Computed values

* monoclinic P21/c HfO₂, epitaxial constraint: polar phase (001), biaxial strain +2%, orientation chosen by lowest energy for this phase: r²SCAN+rVV10 (remark: not checked against measurements) mean static relative permittivity at constant strain 17.2, strain-clamped static permittivity along the film normal, with both the long axis and the twofold axis in the plane of the film 19.7, one third of the trace of the optical dielectric tensor 4.56, ε_min^S (static, smallest principal value) 14.4, second-largest principal static permittivity at constant strain 17.5, largest principal static relative permittivity ε^S 19.8
* ZrF₄ (β polymorph), (100) surface, reaction Zr(dmae)2* + 2 F* → Zr vacancy + ZrF2(dmae)2(g) (dmae = 2-dimethylaminoethoxide) at a top Zr atom (originally bonded to 6 F), 1.54 nm^2 surface supercell: RPBE//r²SCAN+rVV10 (remark: not checked against measurements; a state may be metastable) desorption energy of the etching product 0.18 eV
* Si(100)-(2×1) surface with every dimer terminated by one H per atom, loaded with 3.4 HF/nm², removal of one surface atom as SiF2(g), 1.18 nm^2 surface supercell: rev-vdW-DF2//r²SCAN+rVV10 (remark: not checked against measurements; a rebuilt layer, which a real surface needn't reach; an upper bound) energy cost of removal at the easiest site found, with any ligands abstracted from the surface 1.83 eV
* gaseous BH2(iPr), name: isopropylborane: ωB97X-D3(BJ) E_ZPE 3.097 eV
* TiAl₃ in I4/mmm, Mg_Al, Al on 2b sites, Al3Ti prototype (D0_22): RPBE (remark: not checked against measurements) formation energy above that of the most favorable Mg site, at the Al-rich extreme where the formation energy of a native defect falls to zero 1.13 eV, formation energy above that of the most favorable Mg site, at the Ti-rich extreme where the formation energy of a native defect falls to zero 0.00 eV, relative formation energy of Mg (most stable site = 0) at chemical potentials midway between the two limits 0.00 eV
* near-interface V_O, monoclinic HfO₂(001) on amorphous SiO₂, interface 2, depth 0.6 Å into a-SiO₂, CN(Hf) = 1, CN(Si) = 1: HSE (remark: one site in one model; this method missed its lab check) isotropic 29Si hyperfine splitting constant of the atom bearing the most spin density, in the +1 charge state -935.5 MHz
* splitting of chemisorbed SiBrCl₃ into adsorbed SiCl₃ and a bromine adatom on Si-terminated Mo₃Si(110): RPBE//rev-vdW-DF2 (remark: DFT didn't follow the whole path) Ea,app (from the gas-phase reactant) 0.78 eV
* orthorhombic MoGe₂, after r2SCAN structural relaxation, unit cell with b < a < c: PBEsol + Boltzmann transport with a constant relaxation time (remark: the same calculation in r2SCAN missed its lab check on Hall coefficients for a constant mean free path; a component's sign depends on the scattering that is assumed) ordinary low-field Hall coefficient RH for B ∥ a at 295 K (negative for electrons) -2.73 ×10⁻¹⁰ m³/C, ordinary RH at 295 K (H ∥ b, low-field limit, negative if electron-like) -62.8 ×10⁻¹⁰ m³/C, initial slope dρ_H/dB of the ordinary Hall resistivity at 295 K for B ∥ c (negative if electron-like) -38.4 ×10⁻¹⁰ m³/C, low-field ordinary Hall constant at 295 K, averaged over field directions (positive if hole-like) -34.7 ×10⁻¹⁰ m³/C
* pristine ruthenium (0001) substrate, C atom (bonded to 2 H, N and C; one of 2 alike) of intact adsorbed trimethyl(pyrrolidino)silane, adsorption density 0.99 nm⁻²: RPBE ΔSCF on r²SCAN+rVV10 geometries (remark: not checked against measurements) core-level C 1s binding-energy shift (relative to C bonded to 2 H, N and C in gaseous SiMe3(NC4H8), after adding the adsorbate-free surface's work function) -0.54 eV
* SiBr2N(CH3)2 adsorbed on Si-terminated ZrSi2(021) (axes c < a < b): rev-vdW-DF2 shortest bond from adsorbate Si to surface Si 2.32 Å, shortest Br–Zr bond length between adsorbate and surface 3.12 Å, d(C–N) in the adsorbate 1.46 Å, d(N–Si) in the adsorbate 1.71 Å, longest Si-Br bond length in the adsorbate 2.30 Å
* amorphous ZrO₂ on an amorphous Al₂O₃ substrate, O atom (bonded to 4 Zr at 2.10 to 2.43 Å; 1.1 Å into the amorphous ZrO2 from the interface) in a stack: r²SCAN ΔSCF on HSE06 geometries (remark: atoms' shifts narrowly missed their lab check; one small model of the interface) core-level shift (CLS) of O 1s from its mean binding energy at interior sites of the amorphous ZrO₂ 0.55 eV
* gaseous MoI3⁺, triplet, cation of: molybdenum triiodide: r²SCAN-D4//ωB97X-D3(BJ) (remark: the singlet is spin-contaminated, so the true gap may differ much) singlet–triplet splitting ΔEST (singlet minus triplet, no ZPE) 0.23 eV